Calculated properties

Compound	Symmetry	System	Method	Remark	Result
trigonal Al4GaN6Sc	P3m1, no. 156	Vac_Al^{×} center (site 4 of 4), 36-atom host supercell, chemical potentials taken from the elemental phases	PET-OMat-S (machine-learned potential)	-	energy of formation 8.58 eV
trigonal CF2N2Sr2	P-3m1, no. 164	-	r²SCAN+D4	doubtful	harmonic average of the effective mass of holes over crystal directions 6.347 m0
triclinic Al2MoNbTi	P-1, no. 2	-	PET-OMAD-S (machine-learned potential)	-	E_form -0.24 eV/atom
tetragonal CaInNSr2	P4/mmm, no. 123	Zr_Sr center, substituted fraction x = 1/16	HSE	doubtful: it includes the strain energy of another functional's geometry	ΔE_sub -1.85 eV
hexagonal Lu3Ni2Pb3Pd	P-62m, no. 189	-	r²SCAN	-	crystallographic density Dx 12.26 g/cc; average distance from each atom to its closest neighbor 2.813 Å; lattice constant a 7.423 Å; c lattice constant 3.890 Å; mean Ni–neighbor distance (9 nearest neighbors) 2.893 Å; mean Pd–neighbor distance (9 nearest neighbors) 2.879 Å
Al2Cu	-	film, in (010) orientation,, ~8 Å slab cut parallel to {110} of the cubic parent structure, with Ru occupying the outermost Cu sites	HISS+SOC	-	computed band gap 0.00 eV
orthorhombic Ir2RhW	Amm2, no. 38	Vac_W^{×} center (site 2 of 2), 32-atom host supercell, chemical potentials taken from the elemental phases	GGA-PBEsol	-	energy of formation 2.89 eV
cubic AgAuCaSr	F-43m, no. 216	(110) surface plane, 5.2 Å thick layer	HSE	doubtful	density of electronic states g(E) within roughly 0.2 eV on either side of the Fermi level 0.577 states/eV per atom
tetragonal CuMgPd2	I4/mmm, no. 139	Au_Pd center (site 1 of 2), substituted fraction x = 1/16	HSE	doubtful: it includes the strain energy of another functional's geometry	ΔE_sub 0.59 eV
V3S4	P63/m	I substituting for S (4-fold site), 1 in 16	OFR2	-	density of electronic states g(E) within roughly 0.4 eV on either side of the Fermi level 0.504 states/eV per atom
orthorhombic I5InTl4	Immm, no. 71	-	GGA-PBEsol	-	E_form -0.70 eV/atom
CsLuTe2	P63/mmc	(11-20) surface, 11.0 Å film	r²SCAN	-	computed lowest direct bandgap 1.757 eV
TiSe	Pnma	(110) surface, 9.0 Å film	LDA	-	computed band gap 0.00 eV
triclinic ordered W2.5Mo2.5Ge3	P1, no. 1	Vac_Ge^{×} center (next to 5 Mo and 5 W), 32 atoms/cell	SOGGA	-	density of electronic states g(E) within roughly 0.4 eV on either side of the Fermi level 0.601 states/eV per atom
orthorhombic CdPb5Se3Te3	Pmm2, no. 25	Au_Pb center (site 3 of 5), substituted fraction x = 1/10	optPBE-vdW	doubtful: it includes the strain energy of another functional's geometry	ΔE_sub 1.51 eV
Ga4AlN3P2	C2	(100) surface, 3.8 Å film	GGA-PBEsol	-	ionization potential (IP) 4.77 eV
orthorhombic CaGe2O5	Pbam, no. 55	Fe_Ge center (6-fold site), substituted fraction x = 1/8	PBEsol+SOC	-	net spin magnetisation per cell 2.001 μ_B; maximum site-projected spin moment 1.698 μ_B; maximum absolute local orbital moment 0.057 μ_B
face-centered cubic gold	-	Hf_Au center, substituted fraction x = 1/27	GGA-PBEsol	-	density of electronic states g(E) within roughly 0.4 eV on either side of the Fermi level 0.361 states/eV per atom
orthorhombic InRuZr	Cmcm, no. 63	-	PET-OMat-S (machine-learned potential)	-	bulk modulus 104 GPa
tetragonal AgS8V4	I-4m2, no. 119	(001) surface plane, 14.4 Å thick layer	GGA-PBEsol	-	work function Φ 5.44 eV
orthorhombic AuBi2Sn	Pmmn, no. 59	(100) surface plane, 3.9 Å thick layer	GGA-PBEsol	doubtful	work function Φ 4.18 eV
CoO2Pt delafossite	-	Ni_Co center, doped with 25% nickel	PBEsol+SOC	doubtful	density of electronic states g(E) within roughly 0.4 eV on either side of the Fermi level 0.377 states/eV per atom
orthorhombic Al6Cu5Rh	Cmmm, no. 65	(010) surface plane, 12.6 Å thick layer	optB88-vdW	doubtful: it includes the strain energy of another functional's geometry	γ_surf 0.98 J/m^2
ScZr5N6	C2/m	C substituting for N (site 1 of 2), 1 in 18	r²SCAN	-	density of electronic states g(E) within roughly 0.4 eV on either side of the Fermi level 0.284 states/eV per atom